When an Al atom (bonded to 3 C, and to O of the surface) of intact adsorbed Al(iBu)3 on hydroxylated α-Al₂O₃(0001) termination with 15.3 μ-OH/nm² (adsorbate coverage of 0.73 per nm²) is calculated with HSE06 ΔSCF on r2SCAN+rVV10 geometries (remark: its lab check passed, but had no case like this), the Al 2p3/2 binding energy shift relative to the substrate peak is -0.82 eV. We ran HSE06 ΔSCF on r2SCAN+rVV10 geometries on a surface Al atom (bonded to 3 N, and to O of the adsorbate; level with the adsorbate-free surface's top heavy atom) beside intact adsorbed N2O on bare AlN(101̄0) surface (adsorbate coverage of 1.08 per nm²) (remark: its lab check passed, but had no case like this) and found that its Al 2p3/2 binding energy shift relative to the substrate peak is 0.77 eV. When an Al atom (in C2H6Al; bonded to 2 C, and to 2 Cl of the surface) of reacted AlMe3 (split into C2H6AlCl (with Cl from the slab, on Cl) and CH3 (on Si)) on Si0.5Ge0.5(100)-(2×1), with one Cl on each dimer atom (coverage 0.82 per nm²) is calculated with HSE06 ΔSCF on r2SCAN+rVV10 geometries (remark: not checked against measurements; one random arrangement of the alloy; other products may be lower), the Al 2p3/2 core-level shift vs. Al bonded to 3 C in gas-phase Al(CH3)3 is -0.38 eV.